Computed values

compound; space group; system; theory; volume [A^3/atom]
La3RuIn; Fmmm, orthorhombic; -; PET-OMat-S (machine-learned potential); 29
Fe6CoSi7; P4/mmm, tetragonal; -; PET-OMat-S (machine-learned potential); 11
HgCdSTe; R3m, rhombohedral; (0001) biaxial strain, ε = +1%; SG4; 30
Zr3Bi2Sb; Cmcm, orthorhombic; -; HSEsol; 24
VWZn; P3m1, trigonal; -; DFT (r2SCAN); 14
C8H6I4; P-1, triclinic; under an applied pressure of 4.5 GPa; HSE06+D3(BJ); 13
C10H12N4O5Te; P1; -; r2SCAN+D3(BJ); 10
IrAl2; Fm-3m, cubic; ε_[111] = -2%, uniaxial; SCAN; 16